DFT results

[r²SCAN+rVV10] LiBa2AlS4 in P21/m, no. 11: theoretical energy gap = 2.59 eV
[r²SCAN] Ca4Ta6O19 in I23, no. 197: theoretical energy gap = 3.30 eV
[r²SCAN+rVV10] In7Te10 in R32: theoretical energy gap = 1.35 eV
[r²SCAN] YPS in Pnma, no. 62: theoretical energy gap = 0.52 eV
[r²SCAN] CaGeO3 (calcium metagermanate) in C2/c, no. 15: theoretical energy gap = 3.83 eV
[r²SCAN+U] Y2AlVO6 in P21/c, no. 14: theoretical energy gap = 1.52 eV
[r²SCAN] Ag3In(AsO4)2 in C2/m: theoretical energy gap = 0.84 eV
[r²SCAN+rVV10] Cs2Ni3Se4 in Fmmm, no. 69: theoretical energy gap = 0.84 eV
[r²SCAN+rVV10] YZnInSe3 in Cmcm, no. 63: theoretical energy gap = 1.83 eV
[r²SCAN] TlBS2 in R-3m: theoretical energy gap = 2.09 eV
[r²SCAN+rVV10] Ag2CuSbSe4 in I-42m, no. 121: theoretical energy gap = 0.00 eV
[r²SCAN] Yb3Ge5 in P-62m, no. 189: theoretical energy gap = 0.00 eV
[r²SCAN+rVV10] IrBr3 (iridium tribromide) in C2/m, no. 12: theoretical energy gap = 1.74 eV
[r²SCAN+rVV10] Cu2HgSiTe3Se in Cm, no. 8: theoretical energy gap = 0.14 eV
[r²SCAN] CuAl2Si2O7F2 in Pnma, no. 62: theoretical energy gap = 2.14 eV
[r²SCAN+rVV10] Sr3SnTe4 in P4/mmm: theoretical energy gap = 0.98 eV